Simulation summary

According to r²SCAN+U, orthorhombic Ba5Ti4MoO15 in Cmmm has an average QTAIM atomic volume of Ba of 20.4 Å³, an average QTAIM atomic volume of Ti of 7.0 Å³, an average QTAIM atomic volume of Mo of 10.2 Å³ and an average QTAIM atomic volume of O of 12.2 Å³.